Simulation summary

Ni1 Pd1 Pt10 (Cm, no. 8) by r2SCAN (remark: doubtful) -> atomic volume 15.1 Å³ per atom
Al2 Si2 Yb1 (11-20) (P-3m1, no. 164), thickness t = 4.1 Å by HSE06 -> computed minimum direct energy gap 1.120 eV
eulytine (Bi4Si3O12), Re substituting for Bi, substituted fraction x = 1/8 by r2SCAN (remark: doubtful: the result may have an error that comes from the set-up or the analysis) -> maximum site-projected spin moment 1.203 μB
B1 Pt2 Yb1 (11-20) (P6_222, no. 180), thickness t = 6.2 Å by v2-sregTM -> electron work function 4.03 eV
Al2 In5 Sb7 (Imm2, no. 44), As substituting for Sb (site 3 of 4), substituted fraction x = 1/14 by HSE06 -> computed width of the largest electronic gap close to EF 0.698 eV, computed HOMO-LUMO gap 0.698 eV
Hf6 In2 N1 (0001) (P-3m1, no. 164), thickness t = 5.1 Å by LDA -> N(E) within ~0.2 eV of EF 1.053 states/eV per atom
Br3 Ni1 Rb1 (11-20) (P6_3/mmc, no. 194), thickness t = 10.9 Å by HSEsol (remark: not the ground state) -> maximum site-projected spin moment 1.631 μB
C15 TaV2, Cd substituting for vanadium, substituted fraction x = 1/16 by HSE06 -> N(E) within ~0.4 eV of EF 0.533 states/eV per atom
Nb2 Pt1 Ti1 (P4_2/mmc, no. 131), neutral vacancy on the Ti sublattice, 32 atoms/cell by r2SCAN -> average displacement of first-nearest-neighbor atoms away from the defect site -0.026 angstrom, maximum displacement of a host atom from its unrelaxed position 0.243 angstrom
Mg5Zn (P-6m2) by MS0 -> N(E) within ~0.2 eV of EF 0.348 states/eV per atom
Ga1 In1 La2 O6 (C2/m, no. 12) by r2SCAN -> ΔEf -2.90 eV/atom
CrTe2I (C2/m) by HISS -> effective mass of electrons 0.38 mₑ